First-principles data

non-crystalline Ga-Zn oxide of metal composition Ga:Zn = 1:2, Zn atom (neighbours O at 1.85, 1.86 and 2.00 Å; nearest metal Zn at 2.87 Å; 4.52 Å from the defect) at an O vacancy holding one H (charge 0; as H on metal; the missing O was bonded to 1 Ga and 2 Zn; nearest metals Zn at 1.7 Å, Ga at 1.9 Å, Zn at 2.3 Å, Zn at 3.2 Å and Zn at 3.4 Å); HSE06 on r2SCAN geometries (remark: not checked against measurements; a learned potential made the glass; it may ionize in a larger cell; the isotropic part lacks core polarization; this form is never the stable one in HSE06); isotropic ⁶⁷Zn hyperfine coupling constant: 18.2 MHz; ⁶⁷Zn hyperfine principal value (smallest in magnitude): 17.9 MHz; ⁶⁷Zn HFC tensor principal value of intermediate magnitude: 18.0 MHz; ⁶⁷Zn hyperfine principal value (largest in magnitude): 18.9 MHz
amorphous Ga-Zn oxide (Ga:Zn = 2:1), Zn atom (neighbours O at 2.01, 2.01, 2.01 and 2.01 Å; nearest metal Zn at 2.72 Å; 6.38 Å from the defect) at an O vacancy holding one H (charge 0; as H on metal; the missing O was bonded to 2 Ga and 1 Zn; nearest metals Ga at 1.8 Å, Ga at 1.9 Å, Zn at 3.3 Å, Ga at 3.3 Å and Ga at 3.3 Å); LAK on r2SCAN geometries (remark: not checked against measurements; a learned potential made the glass; the structure isn't a minimum in HSE06; it may ionize in a larger cell; the isotropic part lacks core polarization; this form is never the stable one in HSE06); isotropic ⁶⁷Zn hyperfine coupling constant: 22.5 MHz; ⁶⁷Zn hyperfine principal value (smallest in magnitude): 22.0 MHz; ⁶⁷Zn HFC tensor principal value of intermediate magnitude: 22.1 MHz; ⁶⁷Zn hyperfine principal value (largest in magnitude): 23.3 MHz
amorphous Ga-Zn oxide (Ga:Zn = 1:1), Zn atom (neighbours O at 1.92, 2.02 and 2.19 Å; nearest metal Zn at 2.78 Å; 2.73 Å from the defect) with the most spin in its sphere at an O vacancy holding one H (charge 0; as H on metal; the missing O was bonded to 1 Ga and 3 Zn; nearest metals Zn at 1.7 Å, Zn at 2.0 Å, Ga at 2.2 Å, Zn at 2.7 Å and Zn at 3.0 Å); HSE06 on r2SCAN geometries (remark: not checked against measurements; a learned potential made the glass; it may ionize in a larger cell; the isotropic part lacks core polarization; this form is never the stable one in HSE06); isotropic ⁶⁷Zn hyperfine coupling constant: 407 MHz; ⁶⁷Zn hyperfine principal value (smallest in magnitude): 396 MHz; ⁶⁷Zn HFC tensor principal value of intermediate magnitude: 399 MHz; ⁶⁷Zn hyperfine principal value (largest in magnitude): 427 MHz